Calculated properties

the aqueous cleavage of the Si-N bond of Si(NH2)2-NH in the ring Si(NH2)2NH(SiH2NH)2 (a cluster model of silicon nitride) by HF2⁻ (3 further explicit waters, etchant at 1 mol/L, associative path) was studied in ωB97M-V/SMD//B3LYP-D4 (remark: this method missed its lab check), where its relative electronic energy of the pre-reactive complex (separated reactants set to zero) equals -50.7 kJ/mol, its electronic energy of TS1 (Si–F bond formation) relative to the isolated reactants equals -42.1 kJ/mol, its electronic energy of the first intermediate (adduct) relative to the separated reactants equals -84.4 kJ/mol, its electronic energy of the hydrogen-transfer transition state (TS2) referenced to the infinitely separated reactants equals -29.6 kJ/mol, its electronic energy ΔE of intermediate 2 (adduct) referenced to the free reactants equals -34.4 kJ/mol and its ΔE(TS3, H transfer) relative to isolated reactants equals -31.1 kJ/mol.
Within ωB97M-V//ωB97X-D3(BJ), gaseous AlH2(NEtMe) (name: (ethylmethylamido)dihydridoaluminium) (remark: not checked against measurements) is found to have an adiabatic IE of 7.98 eV.
a COD overlayer on Ir(211) (1.09 nm² cell, cod: 1,5-cyclooctadiene) was studied in rev-vdW-DF2 (remark: a forced packing, past saturation), where its work function at a coverage of 3.7 per nm² equals 4.27 eV and its adsorbate Bader charge, averaged over the adlayer, at 3.7 adsorbates/nm² equals -0.13 e.
dissociative electron capture by GeCl2(NH2) in the gas phase giving GeCl2 + NH2⁻ was studied in r2SCAN-D4//ωB97X-D3(BJ) (remark: not checked against measurements), where its thermochemical threshold at 0 K equals 1.14 eV.
gaseous GaI3 (name: gallium triiodide) was studied in ωB97M-V//ωB97X-D3(BJ) (remark: not checked against measurements), where its adiabatic IE equals 9.34 eV and its adiabatic electron affinity Eea equals 2.18 eV.
Within optB88-vdW//r2SCAN+rVV10, tetrakis(dimethylamido)titanium adsorbed on amorphous SiO2 with 4.1 OH per nm² (1.45 nm² cell) (remark: not checked against measurements; one patch of a glass that a learned potential made; the slab has a lower form) is found to have a non-dissociative adsorption energy (negative if bound) of -1.47 eV.
Within HSE06 on r2SCAN geometries, a Zn atom (bonded to 4 O; 3.98 Å from the defect) at an O vacancy (charge 0; the missing O was bonded to 2 In and 2 Zn; nearest metals Zn at 1.6 Å, In at 2.0 Å, Zn at 2.1 Å, In at 2.3 Å and Zn at 3.4 Å) in In-Zn-O in the amorphous phase (In:Zn at. ratio 1:1) (remark: such values missed their lab check; a learned potential made the glass; it may ionize in a larger cell) is found to have a C_Q(⁶⁷Zn) of -25.0 MHz.
Within r2SCAN with a full core hole, an O atom (neighbours Ga at 1.88 Å (which has 5 O), In at 2.10 Å (5 O), In at 2.18 Å (6 O)) in amorphous In-Ga-Zn-O (In:Ga:Zn = 1:3:2) (defect-free quenched configuration #3, spectral broadening 1 eV, measured ZnO peak used as the energy calibration standard) (remark: such values missed their lab check; a learned potential made the glass) is found to have an O K-edge absorption onset at a cross section of 0.25 Mb of 531.84 eV, an absorption-weighted mean photon energy ⟨E⟩ at the O K edge from 528 to 548 eV of 538.39 eV, an O K-edge NEXAFS peak position (1st of 3) of 533.6 eV, an E_peak (O K-edge XAS, 2nd of 3 peaks) of 538.1 eV and an energy of the 3rd of 3 peaks in the O K-edge XAS spectrum of 540.1 eV.
Within ωB97X-D3(BJ), the gas-phase oxidative addition Ru(C2H5)Cp(CO) + HI → RuH(C2H5)CpI(CO) (remark: a species has a lower, rearranged form) is found to have an entropy change of the reaction at 298 K and 1 bar of -150.6 J/(mol K) and a ΣZPE(products) − ΣZPE(reactants) of 16.6 kJ/mol.
Within r2SCAN ΔSCF on r2SCAN+rVV10 geometries, a C atom (bonded to 2 H, C and Ru; one of 2 alike) of intact adsorbed tricarbonyl(2,3-dimethylbutadiene)ruthenium on bare TiN(100) (coverage 0.86 per nm²) (remark: not checked against measurements) is found to have an initial-state part of the C 1s shift (relative to C bonded to 2 H, C and Ru in gaseous Ru(dmbd)(CO)3, after adding the adsorbate-free surface's work function) of -0.92 eV.
Within TASK on r2SCAN geometries, InGaZnO4 (R3m) with F on 2.78% of the O sites (1.4×10²¹ cm⁻³) (crystal with Ga and Zn in separate layers, periodic array of neutral dopants, site beside 1 Ga and 3 Zn, at the undoped r2SCAN lattice, site symmetry m, no spin-orbit coupling) (remark: the same calculation in HSE06 missed its lab check; another form is close in energy, and other methods may prefer it) is found to have a BM shift (undoped host, RBA, same electron density n) of 1.265 eV, an optical effective mass of the undoped host in the rigid-band approximation at the same electron concentration of 0.476 m0 and an unscreened plasma energy of the undoped host in the rigid-band approximation at the same electron concentration of 1.99 eV.
tungsten tetrachloride [C2/m, No. 12] was studied in RPBE//rev-vdW-DF2 (remark: has imaginary modes; on a k-mesh that can miss the band edges), where its calculated band gap Eg equals 0.22 eV.
A Zn atom (neighbours O at 1.93, 1.98, 2.07 and 2.14 Å; nearest metal Ga at 3.06 Å; 2.06 Å from the defect) at an O vacancy (charge +2; the missing O was bonded to 1 Ga and 3 Zn; nearest metals Zn at 2.1 Å, Zn at 2.1 Å, Ga at 2.1 Å, Zn at 2.3 Å and Ga at 3.1 Å) in non-crystalline InGaZnO4 was studied in r2SCAN ΔSCF (remark: not checked against measurements; a learned potential made the glass; without the cell's charged background, about 0.2 eV higher per unit of positive charge), where its core-electron binding energy shift ΔCEBE of Zn 2p from the Zn mean in the defect-free film equals 0.87 eV.
Within GGA-PBEsol, Sc:Hf0.5Zr0.5O2 in the antipolar Pbca phase, 6.25 cation% Sc, with compensating V_O on 1.56% of O sites (film constrained in plane to the (111) net of the polar phase, biaxially strained by +3%, own lowest-energy orientation, alloy modeled by one Hf15Zr15Sc2O63 SQS) (remark: not checked against measurements) is found to have a smallest pseudocubic lattice constant of 5.080 Å, an intermediate edge length of the pseudocubic cell of 5.132 Å and a length of the longest pseudocubic cell edge of 5.280 Å.
gaseous TaF2(NH2)⁺ (doublet, cation of: amidodifluorotantalum) was studied in ωB97X-D3(BJ), where its tantalum–fluorine distance (centre to ligand) equals 1.823 Å, its Ta–N interatomic distance equals 1.900 Å, its F–Ta–F valence angle equals 128 ° and its angle F-Ta-N equals 116 °.
Within RPBE//r2SCAN+rVV10, the reaction S-H* + MoO2Cl2 → S-MoO2Cl* + HCl (first ligand exchange) on zinc-blende ZnS(110), with one H2S for each top Zn, a third of them split into SH and H (1.22 nm² cell) (remark: r2SCAN+rVV10 missed its lab check on barriers; the reference surface relaxed to a lower form) is found to have an activation energy from the adsorbed state of 0.74 eV, a transition-state energy relative to the separated reactants of 0.95 eV, an Eb,rev referenced to the adsorbed products of 0.48 eV and a ΔE‡_overall, largest rise from any state to a subsequent one, desorption step included of 0.95 eV.
Within r2SCAN+rVV10, an Al atom (in C2H11AlHfN3; bonded to 2 N and 2 C) of the adsorbed product of the step Hf-N-H* + AlMe3 → Hf-N-AlMe2* + CH4 (earlier: HfCl4 binds at N-H and loses Cl as HCl, then NH3 replaces the grafted group's Cl with NH2, releasing HCl (three times)) on NH2- and NH-covered beta-phase Si3N4(0001) (6.0 and 6.0 per nm², respectively) (adsorption density 0.67 nm⁻²) (remark: the product may have lower forms) is found to have a minimum Al–N bond length of 1.87 Å, a distance from Al to its farthest bonded N neighbor of 1.97 Å, a minimum Al–C bond length of 1.97 Å, a distance from Al to its farthest bonded C neighbor of 2.00 Å and a height above the topmost non-hydrogen atom of the adsorbate-free surface of 2.9 Å.
gaseous Os(OH) (name: hydroxoosmium) was studied in ωB97M-V without VV10//ωB97X-D3(BJ) (remark: not checked against measurements), where its static electronic polarizability (αxx + αyy + αzz)/3 equals 8.61 Å3.
Within r2SCAN+rVV10 on rescaled rev-vdW-DF2 geometries, interstitial oxygen just below the Al/Co-terminated (110) surface of CoAl (O in its lowest-energy position at depths up to 2.15 Å, 1.5 atoms nm⁻²) (remark: the same calculation in rev-vdW-DF2 missed its lab check on pure metals; the slab may have a lower magnetic state) is found to have an absorption energy (μ_O = E(H2O) − E(H2), gas-phase references, exothermic negative) of 1.40 eV and an energy referenced to oxygen adsorbed on the surface of 2.30 eV.
Within ωB97M-V//PBE0-D3(BJ), the gas-phase reaction Sn(OiPr)2 → Sn(OH)(OiPr) + propene (remark: not checked against measurements) is found to have a ΔH‡ (298 K), one step of 255.3 kJ/mol, a one-step Gibbs energy of the transition state relative to the reactants at 298 K and 1 bar of 251 kJ/mol, a one-step Gibbs energy of the transition state relative to the reactants at 500 K and 1 bar of 249 kJ/mol and a one-step Gibbs energy of the transition state relative to the reactants at 700 K and 1 bar of 246 kJ/mol.
monoclinic (P21/c) ZrO2 with Sc on 6.25% of the cation sites and compensating vacancies on 1.56% of the O sites (clamped to the polar phase's (111) plane at +3% biaxial strain, in its own lowest orientation, one quasi-random Zr30Sc2O63 cell) was studied in r2SCAN+rVV10 (remark: not checked against measurements; the polar phase is strongly distorted), where its film energy relative to the polar orthorhombic phase (Pca2_1) film equals -35.8 meV per formula unit.
the surface reaction SiHF_ads → SiF_ads + H_ads on single-crystal Mo(321) was studied in optB88-vdW//rev-vdW-DF2 (remark: the same calculation in rev-vdW-DF2 missed its lab check), where its ETS − EIS, with the adsorbed reactant as initial state equals 0.04 eV.
An O atom (bonded to 4 In; to 5 In without the defect; 3.53 Å from the defect) at an O vacancy holding one H (charge +1; as H on metal; the missing O was bonded to 3 In and 1 Zn; nearest metals In at 2.0 Å, Zn at 2.5 Å, In at 2.6 Å, In at 2.8 Å and In at 3.0 Å) in In-Zn-O in the amorphous phase (In:Zn at. ratio 5:1) was studied in r²SCAN (remark: not checked against measurements; a learned potential made the glass; without the cell's charged background, about 0.2 eV higher per unit of positive charge; with the core hole its sign may differ), where its initial-state O 1s core-level shift (CLS) from the mean O binding energy in the defect-free film equals 0.01 eV and its initial-state ΔBE(O 1s) vs. the same atom without the defect equals 0.01 eV.
Within HISS, a peroxide-type STH defect (q = +2) in a-InGaZnO (In/Ga/Zn = 5/1/6) (on atoms within a few Å of an O site at the top of the valence band, originally bonded to Zn at 1.89 Å, Zn at 1.93 Å, Zn at 1.95 Å, Zn at 2.04 Å, Fermi level at the conduction band minimum, against the perfect film) (remark: a learned potential made the glass; not checked against measurements, and a related check on crystals missed; one site in one model) is found to have an energy required to form the defect in charge state +2 of 3.70 eV.
The reaction Ru(tmm)(CO)3 → Ru(tmm)(CO)2* + CO (Ru(tmm)(CO)3 = tricarbonyl(trimethylenemethane)ruthenium) at a full inhibitor layer of acetic acid (bound by AcOH + OH* → C2H3O2* + H2O; 3.9 per nm²), less one molecule per cell, on a-Ta2O5 (4.7 OH/nm²) (1.27 nm² supercell) was studied in r2SCAN+rVV10 (remark: not checked against measurements; one patch of a glass that a learned potential made; other bonds change too; the slab has a lower form), where its ΔE_rxn (separated reactants → adsorbed products) equals 0.42 eV and its reaction energy between isolated reactants and isolated products equals 0.57 eV.
RuF(ads) on RuAl(100) with Al termination was studied in RPBE//rev-vdW-DF2 (remark: the same calculation in rev-vdW-DF2 missed its lab check; some starts fell apart, so it may be short-lived), where its formation energy relative to Ru(s), HF(g) and H2(g) equals -0.04 eV.
An O atom (bonded to 4 In at 2.12 to 2.24 Å) in amorphous In-Ga-Zn-O (In:Ga:Zn = 4:1:1) (non-defective cell, melt-quench realization 3) was studied in LAK on r2SCAN geometries (remark: such values missed their lab check; a learned potential made the glass), where its C_Q(¹⁷O) equals 1.53 MHz.
Within LAK, Y2AlGe3 [Pnma, No. 62] (relaxed using the r2SCAN functional, b the shortest axis and c the longest) is found to have an areal ballistic conductance for transport normal to the (001) plane of 0.178 ×10¹⁵ S/m², an areal ballistic conductance for transport normal to the (100) plane of 0.375 ×10¹⁵ S/m², an areal ballistic conductance for transport normal to the (010) plane of 0.190 ×10¹⁵ S/m², an areal ballistic conductance for transport normal to the (110) plane of 0.276 ×10¹⁵ S/m², an areal ballistic conductance for transport normal to the (101) plane of 0.358 ×10¹⁵ S/m² and an areal ballistic conductance for transport normal to the (011) plane of 0.189 ×10¹⁵ S/m².
Within RPBE, an O vacancy near the interface of amorphous HfO2 on amorphous InGaZnO4 (6.7 Å into the amorphous InGaZnO4 from interface 2, total charge 0, reaction: the O vacancy + H2 → 2 H on its cations) (remark: one path at one site in one model; may include a change elsewhere in the stack; the products have a lower arrangement; not checked against measurements) is found to have a final-state energy on the reaction path, measured from the unreacted neutral site and isolated H2 of 0.95 eV.
Within r2SCAN-D4//ωB97X-D3(BJ), the gas-phase ligand exchange Ru(C2H5)Cp(CO)2 + SiH3N(CH3)2 → Ru(N(CH3)2)Cp(CO)2 + SiH3CH2CH3 (remark: not checked against measurements) is found to have a ΔH of reaction at 298 K of 60.7 kJ/mol.
the reaction Ni(acac)2(g) + SiH3CH3(g) → NiSi(s) + 1/2 CH2CCHCCH(g) + 3/2 CH3CCH(g) + 4 CO(g) + 6 H2(g) (acac: acetylacetonate) was studied in ωB97M(2) with measured sublimation enthalpies and rev-vdW-DF2's formation energy of the solid (remark: the same calculation in ωB97M-V missed its lab check), where its enthalpy change of the reaction at 298 K equals 8.27 eV.
Within RPBE + transition-state theory with a kT/h prefactor, a Ga dangling bond with two Sb and one O back-bond near the Al2O3/Ga-terminated GaSb(001) interface (0.2 Å into the GaSb from interface 1, the upper cation-terminated (001) face of GaSb against Al2O3, total charge 0, reaction: Ga• + H2 → Ga-H + H) (remark: one path at one site in one model; the released atom ends up bonded, not free; not checked against measurements) is found to have an order of magnitude, log10(k/s⁻¹), of the forward rate with zero-point vibrational energy correction at 125 °C of -1.9 and an order of magnitude, log10(k/s⁻¹), of the forward rate with zero-point vibrational energy correction at 400 °C of 4.4.